Calculated properties

Ca2CuUS5 (space group No. 36) was studied in r²SCAN, where its effective hole mass along the crystallographic c axis equals 1.1 m0, its hole effective mass along a equals 1.3 m0 and its effective hole mass parallel to b equals 19 m0.
Within r²SCAN, Ca(OH)At (space group No. 12) is found to have an effective hole mass parallel to b of 0.29 m0, a hole effective mass at 2 degrees from the direction perpendicular to the bc plane of 3.9 m0 and a valence-band hole effective mass at an angle of 2° to c of 5.6 m0.
Within r²SCAN, Y3MnInS7 (space group P63) is found to have a hole effective mass in the ab plane of 3.7 m0 and an effective hole mass along the crystallographic c axis of 2.5 m0.
Within r²SCAN+rVV10, Na2ZnBr4 (space group No. 62) is found to have a hole effective mass along a of 2.2 m0, an effective hole mass parallel to b of 2.8 m0 and an effective hole mass along the crystallographic c axis of 3.5 m0.
Fe2VCl8 (space group C2/m) was studied in r²SCAN+U+rVV10, where its effective hole mass along the crystallographic c axis equals 2.5 m0 and its effective hole mass parallel to b equals 30 m0.
Within r²SCAN+rVV10, Cs2AuHgCl (space group P4/nmm) is found to have a hole effective mass in the ab plane of 0.13 m0.
BaAgBr3 (space group No. 12) was studied in r²SCAN+rVV10, where its effective hole mass parallel to b equals 0.63 m0, its hole mass 14° off [101] equals 2.1 m0 and its hole mass 32° off the ab-plane normal equals 4.5 m0.
Within r²SCAN+rVV10, Cs2KPaSe4 (space group P2/m) is found to have an effective hole mass parallel to b of 1.0 m0, an effective hole mass along the crystallographic c axis of 1.0 m0 and a mh* normal to the bc plane of 2.1 m0.
Within r²SCAN+U, vanadium sesquioxide (V2O3) (space group No. 45) is found to have a hole effective mass along a of 25 m0, an effective hole mass parallel to b of 29 m0 and an effective hole mass along the crystallographic c axis of 30 m0.
CsPbVBr6 (space group No. 5) was studied in r²SCAN+U+rVV10, where its effective hole mass parallel to b equals 2.0 m0, its hole effective mass at 12 degrees from the direction perpendicular to the bc plane equals 4.2 m0 and its valence-band hole effective mass at an angle of 12° to c equals 7.8 m0.
Within r²SCAN+rVV10, Fr2LiAs (space group No. 63) is found to have a hole effective mass along a of 1.6 m0, an effective hole mass along the crystallographic c axis of 2.2 m0 and an effective hole mass parallel to b of 5.0 m0.
Within r²SCAN, Sr2YPuO6 (space group P21/c) is found to have an effective hole mass along the crystallographic c axis of 3.7 m0 and an effective hole mass parallel to b of 5.7 m0.
Within r²SCAN, TlHgIrF6 (space group No. 163) is found to have a hole effective mass in the ab plane of 7.0 m0 and an effective hole mass along the crystallographic c axis of 8.6 m0.
CuPt-ordered In2AsP was studied in r²SCAN+rVV10, where its hole effective mass in the ab plane equals 0.32 m0 and its effective hole mass along the crystallographic c axis equals 0.97 m0.
Within r²SCAN+rVV10, C3H11N11O3 (space group No. 2) is found to have a hole mass 28° off [101] of 2.1 m0, a hole mass 10° off [1−1−1] of 4.8 m0 and a hole mass 23° off [01−1] of 9.5 m0.
Within r²SCAN+U+rVV10, Ca3VCl8 (space group No. 166) is found to have a hole effective mass in the ab plane of 25 m0 and an effective hole mass along the crystallographic c axis of 39 m0.
Within r²SCAN+U, Li4CoIrO6 (space group C2) is found to have a hole mass 2° off [101] of 2.6 m0, an effective hole mass parallel to b of 12 m0 and a hole mass 2° off [10−1] of 37 m0.
LiFeF3 (space group No. 11) was studied in r²SCAN+U, where its hole effective mass along a equals 6.8 m0.
KCdNiCl6 (space group No. 5) was studied in r²SCAN+U+rVV10, where its hole effective mass along a equals 8.8 m0 and its effective hole mass parallel to b equals 23 m0.
AgInGeO4 (space group No. 82) was studied in r²SCAN, where its hole effective mass in the ab plane equals 3.8 m0 and its effective hole mass along the crystallographic c axis equals 10 m0.
NaLiSiAs2 (space group No. 12) was studied in r²SCAN, where its effective hole mass parallel to b equals 0.25 m0 and its hole effective mass along a equals 1.2 m0.
Within r²SCAN, CaGeO2(OH)2 (space group Cc) is found to have an effective hole mass along the crystallographic c axis of 1.2 m0 and a mh* normal to the bc plane of 16 m0.
Within r²SCAN+rVV10, C22H32S4 (space group No. 2) is found to have a hole effective mass at 5 degrees from the direction perpendicular to the bc plane of 0.74 m0 and an effective mass of holes at 5° to the b-axis of 6.1 m0.
CaRhIrP2 (space group No. 154) was studied in r²SCAN, where its hole effective mass in the ab plane equals 1.6 m0 and its effective hole mass along the crystallographic c axis equals 0.70 m0.